{"formula": "bare Cu(111)", "case": "surface Cu atom (bonded to 12 Cu; 2.0 Å below the surface's top heavy atom; one of 16 alike)", "xc": "PBEsol ΔSCF on r2SCAN+rVV10 geometries", "Cu 2p3/2 BE (vs. EF, one-point calibration to experiment) [eV]": 932.78, "ΔEB(Cu 2p3/2) relative to the substrate line [eV]": -0.03}